Calculated properties

## Mg6CuGa2 (P-62m)
DFT (PBEsol) results
compression modulus: 51 GPa